First-principles data

Within r2SCAN, Pd3Ag4Au (space group #71) is found to have an unscreened plasma energy of the conduction electrons of 6.30 eV, an unscreened plasma energy (minimum over polarisation directions) of 6.02 eV, a localised surface plasmon Q factor (−ε1/ε2) for 633 nm light of 0.63, a solar absorptance of an opaque sample of 32 %, a visible light transmittance of a 10 nm film of 33 % and a hyperbolic spectral bandwidth Δ(ħω) of 0.00 eV.

Sc2Co3Cu (space group #166) was studied in r2SCAN, where its unscreened plasma energy of the conduction electrons equals 3.82 eV, its unscreened plasma energy (minimum over polarisation directions) equals 3.75 eV, its lowest plasmon energy ħω_pl equals 13.91 eV, its localised surface plasmon Q factor (−ε1/ε2) for 633 nm light equals 0.18, its solar absorptance of an opaque sample equals 39 % and its visible light transmittance of a 10 nm film equals 23 %.

Within r2SCAN, SrRhZnGe2 (space group I-4m2) is found to have an unscreened plasma energy of the conduction electrons of 4.78 eV, a lowest plasmon energy ħω_pl of 14.38 eV, a solar absorptance of an opaque sample of 45 %, a visible light transmittance of a 10 nm film of 36 %, a hyperbolic spectral bandwidth Δ(ħω) of 0.00 eV and a mean imaginary part of the interband dielectric function from 800 to 2500 nm of 22.

Within r2SCAN, Nb2Fe3Ga (space group #194) is found to have an unscreened plasma energy of the conduction electrons of 2.41 eV, an unscreened plasma energy (minimum over polarisation directions) of 2.31 eV, a lowest plasmon energy ħω_pl of 19.07 eV, a solar absorptance of an opaque sample of 38 %, a visible light transmittance of a 10 nm film of 17 % and a hyperbolic spectral bandwidth Δ(ħω) of 0.00 eV.

CaSc2Pd9 (space group #123) was studied in r2SCAN, where its unscreened plasma energy of the conduction electrons equals 4.25 eV, its lowest plasmon energy ħω_pl equals 9.02 eV, its solar absorptance of an opaque sample equals 46 %, its visible light transmittance of a 10 nm film equals 14 %, its hyperbolic spectral bandwidth Δ(ħω) equals 0.00 eV and its mean imaginary part of the interband dielectric function from 800 to 2500 nm equals 15.

Sc3Ag4Ga2 (space group #12) was studied in r2SCAN, where its unscreened plasma energy of the conduction electrons equals 4.11 eV, its unscreened plasma energy (minimum over polarisation directions) equals 3.40 eV, its lowest plasmon energy ħω_pl equals 11.99 eV, its localised surface plasmon Q factor (−ε1/ε2) for 633 nm light equals 0.36, its solar absorptance of an opaque sample equals 40 % and its visible light transmittance of a 10 nm film equals 36 %.

Within r2SCAN, Mg2AgGaAl (space group P21/m) is found to have an unscreened plasma energy of the conduction electrons of 5.38 eV, an unscreened plasma energy (minimum over polarisation directions) of 4.45 eV, a lowest plasmon energy ħω_pl of 12.05 eV, a solar absorptance of an opaque sample of 30 %, a visible light transmittance of a 10 nm film of 9 % and a hyperbolic spectral bandwidth Δ(ħω) of 0.00 eV.

BaMg2RuGa (space group #123) was studied in r2SCAN, where its unscreened plasma energy of the conduction electrons equals 3.62 eV, its unscreened plasma energy (minimum over polarisation directions) equals 3.27 eV, its lowest plasmon energy ħω_pl equals 11.20 eV, its solar absorptance of an opaque sample equals 60 %, its visible light transmittance of a 10 nm film equals 43 % and its hyperbolic spectral bandwidth Δ(ħω) equals 0.00 eV.

LaYAg2 (space group #123) was studied in r2SCAN, where its unscreened plasma energy of the conduction electrons equals 4.54 eV, its unscreened plasma energy (minimum over polarisation directions) equals 4.35 eV, its lowest plasmon energy ħω_pl equals 11.14 eV, its localised surface plasmon Q factor (−ε1/ε2) for 633 nm light equals 0.44, its solar absorptance of an opaque sample equals 41 % and its visible light transmittance of a 10 nm film equals 43 %.

Within r2SCAN, La4Ag3Au (space group Pm) is found to have an unscreened plasma energy of the conduction electrons of 2.43 eV, an unscreened plasma energy (minimum over polarisation directions) of 2.24 eV, a lowest plasmon energy ħω_pl of 10.88 eV, a localised surface plasmon Q factor (−ε1/ε2) for 633 nm light of 0.66, a solar absorptance of an opaque sample of 39 % and a visible light transmittance of a 10 nm film of 39 %.

Ti2Rh4Zn3 (space group P-3m1) was studied in r2SCAN, where its unscreened plasma energy of the conduction electrons equals 3.77 eV, its unscreened plasma energy (minimum over polarisation directions) equals 3.37 eV, its lowest plasmon energy ħω_pl equals 13.34 eV, its solar absorptance of an opaque sample equals 44 %, its visible light transmittance of a 10 nm film equals 18 % and its hyperbolic spectral bandwidth Δ(ħω) equals 0.00 eV.

Zr2B3 (space group #63) was studied in r2SCAN, where its unscreened plasma energy of the conduction electrons equals 4.06 eV, its unscreened plasma energy (minimum over polarisation directions) equals 3.40 eV, its lowest plasmon energy ħω_pl equals 20.33 eV, its solar absorptance of an opaque sample equals 48 %, its visible light transmittance of a 10 nm film equals 24 % and its hyperbolic spectral bandwidth Δ(ħω) equals 0.00 eV.

NbZnAl2 (space group #123) was studied in r2SCAN, where its unscreened plasma energy of the conduction electrons equals 5.77 eV, its unscreened plasma energy (minimum over polarisation directions) equals 5.59 eV, its lowest plasmon energy ħω_pl equals 17.10 eV, its localised surface plasmon Q factor (−ε1/ε2) for 633 nm light equals 0.13, its solar absorptance of an opaque sample equals 44 % and its visible light transmittance of a 10 nm film equals 37 %.

Within r2SCAN, Ca3Ni2Ge7 (space group Cmmm) is found to have an unscreened plasma energy of the conduction electrons of 4.70 eV, an unscreened plasma energy (minimum over polarisation directions) of 3.09 eV, a lowest plasmon energy ħω_pl of 15.47 eV, a localised surface plasmon Q factor (−ε1/ε2) for 633 nm light of 0.37, a solar absorptance of an opaque sample of 37 % and a visible light transmittance of a 10 nm film of 30 %.

CuNiRhS4 (space group #74) was studied in r2SCAN, where its unscreened plasma energy of the conduction electrons equals 1.04 eV, its unscreened plasma energy (minimum over polarisation directions) equals 0.89 eV, its lowest plasmon energy ħω_pl equals 21.62 eV, its solar absorptance of an opaque sample equals 56 %, its visible light transmittance of a 10 nm film equals 32 % and its hyperbolic spectral bandwidth Δ(ħω) equals 0.00 eV.

Within r2SCAN, ScTi5C6 (space group #12) is found to have an unscreened plasma energy of the conduction electrons of 4.61 eV, an unscreened plasma energy (minimum over polarisation directions) of 4.54 eV, a lowest plasmon energy ħω_pl of 11.91 eV, a localised surface plasmon Q factor (−ε1/ε2) for 633 nm light of 0.01, a solar absorptance of an opaque sample of 46 % and a visible light transmittance of a 10 nm film of 35 %.